When the (001) La2PdAu3Ge4 surface (P4mm) (outermost layer La, subsurface Au) is calculated with DFT (r2SCAN), the vacuum work function is 2.87 eV.
When a defect pair of Ge on a lattice site and Be on a lattice site in diamond (carbon) is calculated with hybrid DFT (HSE06) (remark: at or just beyond a band edge in HSE06), the (0/1+) level relative to the valence band maximum is -0.04 eV and the (0/1+) level's depth below the conduction band minimum is 5.34 eV.
When the (101) double perovskite Sr2MgReO6 surface (outermost layer a half layer of Mg, subsurface O) is calculated with DFT (r2SCAN), the surface relaxation Δz of the outer Mg atoms (relative to the slab center, outward positive) is -0.41 Å.
We ran r2SCAN with HSE06 band edges on a Sb substitutional on Sn in langasite-type La3Ga5SnO14 (remark: By its imaginary polar vibration the perfect crystal would distort at 0 K, and these numbers are for the undistorted form) and found that its number of unpaired spins in charge state +1 is 0.00, its number of unpaired spins in charge state 0 is 1 and its number of unpaired spins in charge state -1 is 0.00.